Calculated properties

Within HSE06-D3//r2SCAN+rVV10, TiI₄/Si(100)-(2×1)-Cl (one Cl bonded to each dimer atom) (coverage 0.85 per nm², reacted: split into TiClI3 (with Cl from the surface, unbound) and I (on Si), 1 I-Ti bond opened) (remark: not checked against measurements; other products may be lower) is found to have a reactive adsorption energy E_ads vs. gas-phase adsorbate (more negative = stronger binding) of -0.82 eV.

InMe3 adsorbed on bare NiAl(110) (coverage 1.08 per nm², reacted: split into InC2H6 (on Al and Ni) and CH3 (on Al and Ni), 1 In-C bond opened) was studied in vdW-DF2 (remark: the same calculation in r2SCAN+rVV10 missed its lab check), where its reactive adsorption energy E_ads vs. gas-phase adsorbate (more negative = stronger binding) equals -1.05 eV.

Within rev-vdW-DF2, TiCl₄ on Mo(110) precovered with 0.5 ML O in threefold hollow sites, (2×1) cell (coverage 0.89 per nm², reacted: split into TiCl2 (on Mo and O) and 2 × Cl (on Mo), 2 Ti-Cl bonds opened) (remark: not checked against measurements; other products may be lower) is found to have a reactive adsorption energy E_ads vs. gas-phase adsorbate (more negative = stronger binding) of -2.84 eV.

HNEtMe adsorbed on α-cristobalite SiO2(101) with 4.9 single silanols per nm² (coverage 0.61 per nm², reacted: C3H10N (with H from the surface, unbound)) was studied in RPBE-D3//r2SCAN+rVV10 (remark: the same calculation in r2SCAN+rVV10 missed its lab check; other products may be lower), where its reactive adsorption energy E_ads vs. gas-phase adsorbate (more negative = stronger binding) equals -0.99 eV.

Within r2SCAN+rVV10, HBr/hydroxylated α-Al₂O₃(0001), bridging OH density 15.3 nm⁻² (coverage 0.73 per nm², reacted: split into Br (unbound) and H (on O), 1 Br-H bond opened) (remark: not checked against measurements; other products may be lower) is found to have a reactive adsorption energy E_ads vs. gas-phase adsorbate (more negative = stronger binding) of -1.19 eV.

MeSO3H adsorbed on bare W(110) (coverage 0.88 per nm², reacted: split into CH3SO2 (on W) and OH (on W), 1 S-O bond opened) was studied in rev-vdW-DF2 (remark: the same calculation in r2SCAN+rVV10 missed its lab check; other products may be lower), where its reactive adsorption energy E_ads vs. gas-phase adsorbate (more negative = stronger binding) equals -4.23 eV.

SiH₂I₂/CoSi₂(111), clean surface, Si-Co-Si trilayer termination (coverage 0.91 per nm², reacted: split into SiH2 (on Co and Si) and 2 × I (on Co and Si), 2 I-Si bonds opened) was studied in r2SCAN+rVV10 (remark: not checked against measurements; other products may be lower), where its reactive adsorption energy E_ads vs. gas-phase adsorbate (more negative = stronger binding) equals -2.81 eV.

Within ωB97M-V//r2SCAN+rVV10, SiCl₄ adsorbate on monoclinic HfO₂(001) bearing 7.6 bridging F per nm² from fluorination (coverage 0.95 per nm², reacted: split into SiCl3 (on Hf and O) and Cl (on Hf), 1 Si-Cl bond opened) (remark: not checked against measurements; one of several forms of this termination; the surface is metastable, as it has a lower form; other products may be lower) is found to have a reactive adsorption energy E_ads vs. gas-phase adsorbate (more negative = stronger binding) of -1.83 eV.

Within HSE06-D3//r2SCAN+rVV10, adsorbed XeF₂ on a hydroxylated wurtzite ZnO(101̄0) slab with 3.0 terminal OH, 3.0 bridging OH and 3.0 H₂O per square nanometre (coverage 0.75 per nm², reacted: split into Xe (unbound) and 2 × F (on Zn), 2 Xe-F bonds opened) (remark: not checked against measurements; other products may be lower) is found to have a reactive adsorption energy E_ads vs. gas-phase adsorbate (more negative = stronger binding) of -1.88 eV.

Within RPBE-D3//r2SCAN+rVV10, ZnEt2 adsorbed on bare bixbyite In2O3(111) (coverage 0.56 per nm², reacted: split into ZnC2H5 (on O) and C2H5 (on O), 1 Zn-C bond opened) (remark: not checked against measurements; electrons probably enter the slab's conduction band, so it's sensitive to the cell and method; other products may be lower) is found to have a reactive adsorption energy E_ads vs. gas-phase adsorbate (more negative = stronger binding) of -2.40 eV.

Within rev-vdW-DF2, adsorbed HBr on the clean (001) surface of C54-TiSi₂ (coverage 0.64 per nm², reacted: split into Br (on Ti) and H (on Si and Ti), 1 Br-H bond opened) (remark: not checked against measurements; the thin slab distorts; the surface is metastable, as it has a lower form; other products may be lower) is found to have a reactive adsorption energy E_ads vs. gas-phase adsorbate (more negative = stronger binding) of -2.34 eV.

Within RPBE, H2O adsorbed on bare Ta(110) (coverage 0.81 per nm², reacted: split into OH (on Ta) and H (on Ta), 1 O-H bond opened) (remark: the same calculation in r2SCAN+rVV10 missed its lab check; other products may be lower) is found to have a reactive adsorption energy E_ads vs. gas-phase adsorbate (more negative = stronger binding) of -2.45 eV.

HCOOH on unpassivated AlN(101̄0) (coverage 1.08 per nm², reacted: split into CHO2 (on Al) and H (on N), 1 O-H bond opened) was studied in ωB97M-V//r2SCAN+rVV10 (remark: not checked against measurements; other products may be lower), where its reactive adsorption energy E_ads vs. gas-phase adsorbate (more negative = stronger binding) equals -4.33 eV.

Within r2SCAN+rVV10, Si₂H₆ adsorbate on the clean (0001) surface of cobalt (coverage 1.19 per nm², reacted: split into Si2H4 (on Co) and 2 × H (on Co), 2 Si-H bonds opened) (remark: this method missed its lab check; other products may be lower) is found to have a reactive adsorption energy E_ads vs. gas-phase adsorbate (more negative = stronger binding) of -4.08 eV.

Within RPBE-D3//r2SCAN+rVV10, adsorbed CF₃COOH on a-Si₂N₂O with coverages of 1.7 nm⁻² NH₂, 3.4 nm⁻² OH and 3.4 nm⁻² NH (coverage 0.85 per nm², reacted: 1 of its O on 1 Si, 1 of its C on 1 N, inserted into a surface bond, and in the surface 1 Si-N bond opened) (remark: not checked against measurements; one small patch, and a learned potential made the glass; the surface is metastable, as it has a lower form; other products may be lower) is found to have a reactive adsorption energy E_ads vs. gas-phase adsorbate (more negative = stronger binding) of -0.76 eV.

Si₂Cl₆ on unpassivated NiSi(010) in Pnma notation (short axis = b) (coverage 0.89 per nm², reacted: split into Si2Cl4 (on Ni and Si) and 2 × Cl (on Si), 2 Si-Cl bonds opened) was studied in rev-vdW-DF2 (remark: not checked against measurements; the thin slab distorts; the surface is metastable, as it has a lower form; other products may be lower), where its reactive adsorption energy E_ads vs. gas-phase adsorbate (more negative = stronger binding) equals -2.66 eV.

SiH3Cl adsorbed on bare TiN(100) (coverage 0.86 per nm², reacted: split into SiH3 (on N and Ti) and Cl (on Ti), 1 Si-Cl bond opened) was studied in r2SCAN+rVV10 (remark: this method missed its lab check; other products may be lower), where its reactive adsorption energy E_ads vs. gas-phase adsorbate (more negative = stronger binding) equals -1.55 eV.

MoCl₅ on a (2×2)-O overlayer at fcc hollows on Ir(111), θ_O = 1/4 ML (coverage 0.98 per nm², reacted: split into MoCl4 (on Ir and O) and Cl (on Ir), 1 Mo-Cl bond opened) was studied in r2SCAN+rVV10 (remark: not checked against measurements; other products may be lower), where its reactive adsorption energy E_ads vs. gas-phase adsorbate (more negative = stronger binding) equals -4.18 eV.

Within RPBE-D3//r2SCAN+rVV10, SiCl₄ on a GaN(0001) slab with NH₂ on three out of four top Ga atoms and NH₃ on the others (coverage 0.95 per nm², reacted: split into SiNH2Cl3 (with NH2 from the surface, unbound) and Cl (on Ga), 1 Si-Cl bond opened) (remark: not checked against measurements; the slab has an unscreened polarization field; other products may be lower) is found to have a reactive adsorption energy E_ads vs. gas-phase adsorbate (more negative = stronger binding) of -1.49 eV.

HCl adsorbed on fluorinated hexagonal La2O3(0001), with 15.0 F per nm² (coverage 0.83 per nm², reacted: split into Cl (on La) and H (on F), 1 Cl-H bond opened) was studied in ωB97M-V//r2SCAN+rVV10 (remark: not checked against measurements; one of several forms of this termination; the surface is metastable, as it has a lower form; other products may be lower), where its reactive adsorption energy E_ads vs. gas-phase adsorbate (more negative = stronger binding) equals -0.45 eV.

Within RPBE, H₂S on unpassivated IrO₂(110) (coverage 0.83 per nm², reacted: split into SH (on Ir) and H (on O), 1 S-H bond opened) (remark: the same calculation in r2SCAN+rVV10 missed its lab check; the thin slab distorts; other products may be lower) is found to have a reactive adsorption energy E_ads vs. gas-phase adsorbate (more negative = stronger binding) of -2.06 eV.

Within rev-vdW-DF2//r2SCAN+rVV10, CF₂ on fluorinated anatase-phase TiO₂(101) with terminal and bridging F densities of 5.2 and 5.2 nm⁻² (coverage 0.86 per nm², reacted: CF3 (with F from the surface, on Ti)) (remark: not checked against measurements; other products may be lower) is found to have a reactive adsorption energy E_ads vs. gas-phase adsorbate (more negative = stronger binding) of -0.49 eV.

Within RPBE-D3//r2SCAN+rVV10, SiMe3F adsorbed on hydroxylated monoclinic ZrO2(-111), with 4.5 bridging OH per nm² (coverage 0.75 per nm², reacted: split into SiC3H9 (on O) and F (on Zr), 1 Si-F bond opened) (remark: not checked against measurements; other products may be lower) is found to have a reactive adsorption energy E_ads vs. gas-phase adsorbate (more negative = stronger binding) of -1.19 eV.

clean c-TaN(100) substrate, distorted, after SiH₃Cl adsorption (coverage 0.65 per nm², reacted: split into SiH2 (on N and Ta), H (on Ta) and Cl (on Ta), 1 Si-H and 1 Si-Cl bonds opened) was studied in r2SCAN+rVV10 (remark: this method missed its lab check; the thin slab distorts; the surface is metastable, as it has a lower form; other products may be lower), where its reactive adsorption energy E_ads vs. gas-phase adsorbate (more negative = stronger binding) equals -2.63 eV.

Within RPBE-D3//r2SCAN+rVV10, atomic S adsorbed on β-Si3N4(0001) with 6.0 NH2 and 6.0 NH per nm² (coverage 0.67 per nm², reacted: NSH2 (with NH2 from the surface, on Si)) (remark: not checked against measurements; other products may be lower) is found to have a reactive adsorption energy E_ads vs. gas-phase adsorbate (more negative = stronger binding) of -2.14 eV.

Within r2SCAN+rVV10, O₂ adsorbate on the clean (111) surface of nickel (coverage 1.20 per nm², reacted: split into 2 × O (on Ni), 1 O-O bond opened) (remark: this method missed its lab check; other products may be lower) is found to have a reactive adsorption energy E_ads vs. gas-phase adsorbate (more negative = stronger binding) of -4.98 eV.

Within HSE06-D3//r2SCAN+rVV10, HCOOH on (2×1) Si₀.₅Ge₀.₅(100) with the dimer dangling bonds saturated by hydrogen, one H per dimer atom (coverage 0.82 per nm², reacted: CH3O2 (with H from the surface, on Si)) (remark: not checked against measurements; one random arrangement of the alloy; other products may be lower) is found to have a reactive adsorption energy E_ads vs. gas-phase adsorbate (more negative = stronger binding) of -1.10 eV.

Within ωB97M-V//r2SCAN+rVV10, ZnMe2 adsorbed on bare Ge(100), with buckled dimers (p(2×2)) (coverage 0.78 per nm², reacted: split into ZnCH3 (on Ge) and CH3 (on Ge), 1 Zn-C bond opened) (remark: the same calculation in r2SCAN+rVV10 missed its lab check; other products may be lower) is found to have a reactive adsorption energy E_ads vs. gas-phase adsorbate (more negative = stronger binding) of -2.09 eV.

Within RPBE, PH₃ on unpassivated RuAl(110) (coverage 1.00 per nm², reacted: split into PH (on Ru) and 2 × H (on Ru), 2 P-H bonds opened) (remark: the same calculation in r2SCAN+rVV10 missed its lab check; other products may be lower) is found to have a reactive adsorption energy E_ads vs. gas-phase adsorbate (more negative = stronger binding) of -2.52 eV.

ZrCl4 adsorbed on bare Ti(0001) (coverage 0.84 per nm², reacted: split into ZrCl2 (on Ti) and 2 × Cl (on Ti), 2 Zr-Cl bonds opened) was studied in rev-vdW-DF2 (remark: the same calculation in r2SCAN+rVV10 missed its lab check; the program warned about an electronic state; other products may be lower), where its reactive adsorption energy E_ads vs. gas-phase adsorbate (more negative = stronger binding) equals -5.50 eV.

Within rev-vdW-DF2, SiH2(NHtBu)2 adsorbed on bare Ru(0001) (coverage 0.63 per nm², reacted: split into SiC8H21N2 (on Ru) and H (on Ru), 1 Si-H bond opened) (remark: the same calculation in r2SCAN+rVV10 missed its lab check; other products may be lower) is found to have a reactive adsorption energy E_ads vs. gas-phase adsorbate (more negative = stronger binding) of -3.83 eV.

In(CH3)3 adsorbed on the clean GaAs(110) surface (coverage 0.74 per nm², reacted: split into InC2H6 (on As) and CH3 (on Ga), 1 In-C bond opened) was studied in RPBE-D3//r2SCAN+rVV10 (remark: the same calculation in r2SCAN+rVV10 missed its lab check; other products may be lower), where its reactive adsorption energy E_ads vs. gas-phase adsorbate (more negative = stronger binding) equals -1.49 eV.